Q: What does GAM give for B2 TiPt [Pm-3m]?
A: The reflectance at 589 nm is 32.21 %, the RI at 589 nm is 2.352, the extinction coefficient at 589 nm is 1.626, the RI at 193 nm is 1.525 and the extinction coefficient at 193 nm is 1.956.

Task: estimate the PBEsol result for Mg2Zr2PdAuIn2 [P-4m2, No. 115].
Answer: reflectance at 589 nm 46.81 %, RI at 589 nm 3.010, extinction coefficient at 589 nm 2.560, RI at 193 nm 1.124 and extinction coefficient at 193 nm 2.513

Q: What does HSE06+BSE give for gallium scandium nitride (GaSc2N3) [Imm2, No. 44]?
A: The reflectance at 589 nm is 20.54 % and the RI at 589 nm is 2.658.

Task: estimate the TASK result for YAsTe [Pnma, No. 62] (remark: doubtful).
Answer: reflectance at 589 nm 37.96 % and extinction coefficient at 589 nm 1.235

Task: estimate the LAK result for ruthenium bismuth oxide (Ru2BiO6) [P-31m, No. 162] (+2% biaxial strain in the (0001) plane).
Answer: reflectance at 589 nm 17.51 %, RI at 589 nm 2.145, extinction coefficient at 589 nm 0.715, RI at 193 nm 2.169 and extinction coefficient at 193 nm 1.817

Q: What does PBEsol give for TaTi2Si3C6 [P3m1, No. 156]?
A: The reflectance at 589 nm is 39.33 %, the RI at 589 nm is 3.971, the extinction coefficient at 589 nm is 1.212, the RI at 193 nm is 1.995 and the extinction coefficient at 193 nm is 1.742.

Q: What does r2SCAN give for MgAl2O4 spinel (+1.5% uniaxial strain along [111], other dimensions held)?
A: The reflectance at 589 nm is 6.584 %, the RI at 589 nm is 1.690, the extinction coefficient at 589 nm is 0.000, the RI at 193 nm is 1.941 and the extinction coefficient at 193 nm is 0.146.
Experimentally, unstrained MgAl2O4 (spinel, Fd-3m) has a refractive index of 1.723 (at 589 nm, approximate value).

Q: What does PBEsol give for palladium platinum copper oxide (PdPtCu2O4) [P2/m, No. 10]?
A: The reflectance at 589 nm is 64.81 %, the RI at 589 nm is 1.222, the extinction coefficient at 589 nm is 2.991, the RI at 193 nm is 1.008 and the extinction coefficient at 193 nm is 1.211.

Task: estimate the r2SCAN result for TaPt7 intermetallic [C2/m, No. 12].
Answer: reflectance at 589 nm 67.07 %, RI at 589 nm 3.334, extinction coefficient at 589 nm 4.660, RI at 193 nm 1.353 and extinction coefficient at 193 nm 1.781

Q: What does PBEsol give for SbTeSe3 [P2_1/m, No. 11] (at 4.5 GPa)?
A: The reflectance at 589 nm is 62.44 %, the RI at 589 nm is 4.407, the extinction coefficient at 589 nm is 4.207, the RI at 193 nm is 1.132 and the extinction coefficient at 193 nm is 1.826.

Q: What does r2SCAN give for Ge3TeSSe4 [P3m1, No. 156]?
A: The reflectance at 589 nm is 30.33 %, the RI at 589 nm is 2.979, the extinction coefficient at 589 nm is 1.128, the RI at 193 nm is 1.690 and the extinction coefficient at 193 nm is 2.853.

Q: What does PBEsol give for RuRh3Co2 [P3m1]?
A: The reflectance at 589 nm is 78.18 %, the RI at 589 nm is 2.436, the extinction coefficient at 589 nm is 5.731, the RI at 193 nm is 0.876 and the extinction coefficient at 193 nm is 2.095.

Task: estimate the PBEsol result for RuAgCo [Pmm2].
Answer: reflectance at 589 nm 70.27 %, RI at 589 nm 3.093 and RI at 193 nm 1.030

Q: What does rMS-RPBEl give for lead iron tantalum oxide (Pb2FeTaO6) [P4/mmm, No. 123] (remark: not the ground state)?
A: The reflectance at 589 nm is 25.64 %, the RI at 589 nm is 3.048, the extinction coefficient at 589 nm is 0.106, the RI at 193 nm is 1.952 and the extinction coefficient at 193 nm is 1.905.

Task: estimate the LAK result for B2 ScRh [Pm-3m, No. 221].
Answer: reflectance at 589 nm 54.21 %, RI at 589 nm 1.589, extinction coefficient at 589 nm 2.679, RI at 193 nm 0.998 and extinction coefficient at 193 nm 2.654

Q: What does SOGGA give for Ni2AgSn intermetallic [Amm2, No. 38]?
A: The reflectance at 589 nm is 48.13 %, the RI at 589 nm is 2.387, the extinction coefficient at 589 nm is 2.634, the RI at 193 nm is 1.441 and the extinction coefficient at 193 nm is 2.074.

Q: What does HSE06 give for K2SnCl4I2 [I4/mmm] (on the lattice of Rb2SnCl4I2)?
A: The reflectance at 589 nm is 9.105 %, the RI at 589 nm is 1.864, the extinction coefficient at 589 nm is 0.000, the RI at 193 nm is 2.492 and the extinction coefficient at 193 nm is 0.736.

Task: estimate the PBEsol result for Nb3MoRu2 [P4/mmm] (+1.5% uniaxial strain along [001], other dimensions held).
Answer: reflectance at 589 nm 66.03 %, RI at 589 nm 4.108, extinction coefficient at 589 nm 4.720, RI at 193 nm 0.892 and extinction coefficient at 193 nm 3.040

Task: estimate the PBEsol result for strontium phosphide (SrP3) [C2/m, No. 12].
Answer: reflectance at 589 nm 40.02 %, RI at 589 nm 4.125, extinction coefficient at 589 nm 1.114, RI at 193 nm 1.688 and extinction coefficient at 193 nm 2.470

Q: What does PBEsol give for AgSc2CSn [P4/mmm, No. 123]?
A: The reflectance at 589 nm is 44.80 %, the RI at 589 nm is 3.072, the extinction coefficient at 589 nm is 2.384, the RI at 193 nm is 1.453 and the extinction coefficient at 193 nm is 1.683.

Q: What does r2SCAN give for Au6InSn intermetallic [Cmmm, No. 65]?
A: The reflectance at 589 nm is 74.06 %, the RI at 589 nm is 1.686, the extinction coefficient at 589 nm is 4.333 and the extinction coefficient at 193 nm is 1.765.

Q: What does PBEsol give for B2 TiRu (+6.75% shear strain between [110] and [001])?
A: The reflectance at 589 nm is 58.48 %, the extinction coefficient at 589 nm is 3.492 and the RI at 193 nm is 0.881.

Task: estimate the r2SCAN result for Sr2RuAlSe6 [Fm-3m].
Answer: reflectance at 589 nm 40.92 %, RI at 589 nm 1.936, extinction coefficient at 589 nm 2.118, RI at 193 nm 1.670 and extinction coefficient at 193 nm 1.554

Task: estimate the PBEsol result for barium thallium oxide (Ba2Tl2O5) [Ima2, No. 46].
Answer: reflectance at 589 nm 21.91 %, RI at 589 nm 2.613, extinction coefficient at 589 nm 0.575, RI at 193 nm 1.933 and extinction coefficient at 193 nm 0.924